r2SCAN+rVV10 shifted to the HSE06 gap predicts that tellurium (space group R3̄m) has an ordinary-ray index of refraction at a wavelength of 589 nm of 4.47 and a refractive index along the c axis at 589 nm of 6.72. Experiment gives Te (P3121) a refractive index of 4.8 (at 8000 nm, in the basal plane) and a refractive index of 6.37 (at 4300 nm, along c). r2SCAN+U shifted to the HSE06 gap predicts that SrCoF5 (space group C2/c) has a refractive index at 589 nm for light polarized along b of 1.47, a refractive index along the c axis at 589 nm of 1.47 and an index of refraction for 589 nm light polarized perpendicular to the bc-plane of 1.57. r2SCAN shifted to the HSE06 gap predicts that Sc₃TlK₂F₁₂ (space group R3̄m) has an ordinary-ray index of refraction at a wavelength of 589 nm of 1.48 and a refractive index along the c axis at 589 nm of 1.53. r2SCAN+rVV10 shifted to the HSE06 gap predicts that Mn₃Rb₂Se₄ (space group Ibam) has a RI at 589 nm (along a) of 2.31, a refractive index at 589 nm for light polarized along b of 2.31 and a refractive index along the c axis at 589 nm of 2.24. r2SCAN shifted to the HSE06 gap predicts that Ag₂Si₂O₅ (space group Pbcn) has a RI at 589 nm (along a) of 1.77, a refractive index at 589 nm for light polarized along b of 1.81 and a refractive index along the c axis at 589 nm of 1.75. r2SCAN shifted to the HSE06 gap+SOC gives γ-uranium trioxide (space group I4₁/amd) an ordinary-ray index of refraction at a wavelength of 589 nm of 2.12 and a refractive index along the c axis at 589 nm of 2.11. r2SCAN shifted to the HSE06 gap predicts that Cr₂PdRbO₈ (space group P3̄) has an ordinary-ray index of refraction at a wavelength of 589 nm of 2.99 and a refractive index along the c axis at 589 nm of 2.38. r2SCAN+U+rVV10 shifted to the HSE06 gap gives AuMnK₂Br₆ (space group I4/m) an ordinary-ray index of refraction at a wavelength of 589 nm of 2.64 and a refractive index along the c axis at 589 nm of 1.87. r2SCAN+rVV10 shifted to the HSE06 gap predicts that PuBr₂F (space group P6₃/mmc) has an ordinary-ray index of refraction at a wavelength of 589 nm of 1.93 and a refractive index along the c axis at 589 nm of 1.90. r2SCAN shifted to the HSE06 gap predicts that CaLi₂H₄ (space group I4₁/amd) has an ordinary-ray index of refraction at a wavelength of 589 nm of 1.96 and a refractive index along the c axis at 589 nm of 1.89. r2SCAN+U shifted to the HSE06 gap predicts that IrInFeO₆ (space group P3̄1c) has an ordinary-ray index of refraction at a wavelength of 589 nm of 2.96 and a refractive index along the c axis at 589 nm of 3.28. r2SCAN+rVV10 shifted to the HSE06 gap predicts that Np₂MnCs₂S₆ (space group C2/m) has a RI (λ = 589 nm, ⊥ ab plane) of 2.18, an index of refraction at 589 nm along a principal axis tilted 33° from b of 2.55 and a real part of the refractive index at 589 nm with the electric field 33° off the a axis of 2.73.